Simulation summary

wurtzite gallium nitride, lithium in an interstitial position next to a scandium dopant on a gallium site, charge state +1; r²SCAN (remark: such values missed their lab check, which had only other elements); mean Ga 2p BE shift vs. defect-free bulk in the initial-state approximation (2 atoms 2.0 Å from the defect centre, lower-valued of 2 groups at this distance) 0.60 eV; initial-state Ga 2p core-level shift (CLS, binding-energy scale) from pristine bulk for one atom in the shell 2.0 Å from the defect center, higher in value of the shell's 2 site classes 0.67 eV; Ga 2p binding energy shift from the defect-free crystal in the initial-state approximation, for one atom 3.8 Å from the defect centre (lower value of 2 site types at this distance) 0.62 eV; mean Ga 2p BE shift vs. defect-free bulk in the initial-state approximation (2 atoms 3.8 Å from the defect centre, higher-valued of 2 groups at this distance) 0.69 eV
grain boundary diffusion of Cu along the Σ7 (321)[-111] symmetric tilt boundary in fcc Ir; r²SCAN (remark: this method missed its lab check); Cu_Ir–V_Ir pair migration barrier along [-111] 1.30 eV; Cu_Ir–V_Ir pair migration barrier along [1-45] 1.38 eV; Cu interstitial(cy) migration barrier along [-111] 2.55 eV; Cu interstitial(cy) migration barrier along [1-45] 2.91 eV
bare CoSi2(111), ending in a Si-Co-Si trilayer, surface Co atom (bonded to 7 Si, and to Sn of the adsorbate; 0.5 Å below the adsorbate-free surface's top heavy atom) beside reacted SnCl4 (split into Cl2Sn (on Co and Si) and 2 × Cl (on Co and Si)), coverage 0.91 per nm²; RPBE ΔSCF on r²SCAN+rVV10 geometries (remark: its lab check passed, but had no case like this; its calibration, in a metal, may not carry over; other products may be lower); binding energy of the Co 2p3/2 photoemission line (zero at the Fermi level, calibrated using one measured line) 778.82 eV
Al(CH3)3 adsorbed on Al/Ni-terminated NiAl(110) precovered with 2.4 dmap per nm², 1.64 nm² cell, dmap: 1-dimethylamino-2-propoxide; rev-vdW-DF2 (remark: the layer has a lower arrangement that the search missed); r(Al–C) within the adsorbate 1.97 Å
gas-phase dissociative electron attachment e⁻ + Si(nPr)(OMe)3 → Si(nPr)(OMe)2 + OCH3⁻; CCSD(T)//ωB97X-D3(BJ) (remark: not checked against measurements); thermodynamic threshold (T = 0 K) 3.79 eV
fcc Rh Σ7 (321)[-111] symmetrical tilt boundary containing Zr, solute concentration at the boundary of 1 atom/0.81 nm²; GGA-PBEsol (remark: only its sign in r2SCAN was checked against measurements); ΔW_sep per solute atom (Rice-Wang), solute at the most stable site of either fracture surface, negative for embrittlement -0.22 eV
amorphous In-Ga-Zn oxide (In:Ga:Zn = 2:3:1), Zn atom (bonded to 5 O; 3.60 Å from the defect) at an O vacancy holding one H (charge +1; as H on metal; the missing O was bonded to 1 In and 2 Ga; nearest metals Ga at 1.6 Å, In at 2.5 Å, Ga at 2.8 Å, Ga at 2.8 Å and In at 3.2 Å); HSE06 on r²SCAN geometries (remark: such values missed their lab check; a learned potential made the glass; includes a lasting rearrangement of the glass); electric quadrupole interaction constant C_Q(⁶⁷Zn) -23.1 MHz
a-In–Ga–Zn–O with cation ratio In:Ga:Zn = 1:4:1, O atom (bonded to 3 Ga; 2.96 Å from the defect) at an O vacancy (charge 0; the missing O was bonded to 2 Ga and 1 Zn; nearest metals Zn at 1.3 Å, Ga at 1.5 Å, Ga at 2.9 Å, Ga at 3.2 Å and Ga at 3.3 Å); LAK on r²SCAN geometries (remark: such values missed their lab check; a learned potential made the glass); ¹⁷O NMR quadrupolar coupling parameter C_Q 5.71 MHz
wurtzite zinc oxide (#186), silicon dopant on a zinc site next to a magnesium dopant on a zinc site, charge +2, Cs symmetry, local vibrational mode: the 2nd highest of 9 found about its light atoms; PBEsol at r²SCAN's lattice (remark: its lab check passed, but had no case like this; further local modes may be missing); harmonic wavenumber ν̃ 806 cm⁻¹
Ru(cyclo[CH2CHCHCHCHCH])(CO)3 adsorbed on Ru(10-11); rev-vdW-DF2 (remark: an adsorbate's ring lies on the surface, and has nearly left its metal; some starts fell apart, so it may be short-lived); ΔΦ (after minus before adsorption) at one adsorbate per 1.59 nm² -0.27 eV
isolated slab with 6 metal-atom layers built from bulk ferroelectric Pca21 ZrO2 in the (101) orientation, polar along c, F⁻ addition (positive face) paired with O-to-F exchange (negative face), 1 of each per cell, in-plane area 37 Å²; HSE06 on r²SCAN+rVV10 geometries (remark: not checked against measurements; the bare film is only metastable); reaction energy per pair of surface charges added to the bare film, consuming HF and releasing H2O (negative = favorable) -3.537 eV; ionization energy shift with respect to the bare film (referenced to the bulk band edge, average of both faces) 0.78 eV
cluster of 4 aluminum atoms on hydroxylated monoclinic HfO2(-111) with 2.3 terminal OH per nm² and 2.3 bridging OH per nm², lowest-energy structure found, unreacted with the surface; HSE06+D3(BJ)//r²SCAN+rVV10 (remark: the same calculation in r2SCAN+rVV10 missed its lab check); Eb = [n E_adatom/slab − E_cluster/slab − (n − 1) E_slab]/n 0.35 eV; binding energy per atom relative to free atoms (positive = bound) 2.74 eV